First-principles data

With GW (G0W0 from PBE), we obtain for Ru$_3$Cr (#221) (uniaxial strain ε = +2.4% along [001]) a D(E) averaged from about 0.2 eV below to about 0.2 eV above E$_F$ of 0.927 states/eV per atom and an average Fermi velocity of 4.248 10⁵ m/s. Calculations on Rh$_3$CaGe$_2$ (#191) (-3% strain along the [0001] axis, no transverse cell relaxation) with OFR2 (remark: doubtful: the k-mesh, or the interpolation on it, may be too coarse) yield a D(E) averaged from about 0.2 eV below to about 0.2 eV above E$_F$ of 0.298 states/eV per atom. Calculations on V3B2 (P4/mbm) (-1.6% biaxial strain in the (001) plane) with GGA-PBEsol yield a D(E) averaged from about 0.2 eV below to about 0.2 eV above E$_F$ of 0.342 states/eV per atom, an energy relative to the unstrained structure of 9.647 meV per atom and a mean in-plane normal stress in the tension-positive convention of -10.17 GPa. Calculations on AlGaPt$_2$Zr$_2$ (#187) (sheared by +4.5% between the [1$\bar{1}$00] and [0001] axes) with SG4 yield a D(E) averaged from about 0.2 eV below to about 0.2 eV above E$_F$ of 0.548 states/eV per atom, an energy relative to the unstrained structure of 4.419 meV per atom and a shear stress τ of 1.994 GPa.